First-principles data

Crystal; Symmetry; Case; Theory; Calculated band gap [eV]
AsCdPSi; Cc, no. 9; (010) slab, 4.1 Å thick; PBEsol+D3; 1.16
Nb₃Rh₇; C2/m, no. 12; (100) slab, 13.7 Å thick; HSE12s; 0.00
Al₂CoCuNi; P3m1, no. 156; -; mBEEF; 0.00
Hf4SbAs2P; P-6m2; (11-20) surface, 7.5 Å film; HSE06; 0.00
Ca₂Ga₂Sr; P4/mbm, no. 127; -; BLYP; 0.00
Au3Ag; Cmmm; -; HISS; 0.00
B₄La₃; Immm, no. 71; (100) slab, 7.9 Å thick; HSE06; 0.00
BiCSc₃; R3̄m, no. 166; -; HSE06; 0.00
Co₂HfIn₂Ni₂Zr; P4̄m2, no. 115; -; BEEF-vdW; 0.00
CaLa₂Pd; -; (100)-oriented film, slab thickness of about 11 Å, surface indexed in the ordered cell; HSE12s; 0.00
In₂MgSc₃; P3̄m1, no. 164; -; r²SCAN+D3(BJ); 0.00
S₅Sc₅Si; C2/m, no. 12; (100) slab, 11.0 Å thick; HSE06; 0.00
Ga₄S₂SeTe; Pm, no. 6; two-dimensional crystal, 1L nanosheet; evGW0@PBEsol; 3.08
GeHfMo; Pnma, no. 62; (100) slab, 7.0 Å thick; HSE06; 0.00
F₄KO₂OsRb; Cm, no. 8; -; mTASK; 2.11
V2RhPt3; Pmm2; -; HSE06; 0.00
TiAl2; Pmmn; (010) surface, 3.7 Å film; PBEsol+DMFT; 0.00
Cd₂ORb₂Se₂; C2/m, no. 12; (010) slab, 4.3 Å thick; HSE06; 2.22
Pt₂Se₁₀Ta₂Ti; Cm, no. 8; -; r²SCAN+D3(BJ); 0.00
MoV₃; -; (100)-oriented film, thickness ≈ 9 Å, indexed as {100} in the underlying cubic cell, Ta substituted for the outermost V; HISS; 0.00
LaMg₅Y₂; I4/mmm, no. 139; (100) slab, 13.2 Å thick; HSE06; 0.00
In₃La₃Rh₂; C2/m, no. 12; -; HSEsol; 0.00
BaBiHMg; P3m1, no. 156; (112̄0) slab, 12.0 Å thick; HISS; 1.92
HgGeS; Pmn21; -; HSE06; 0.00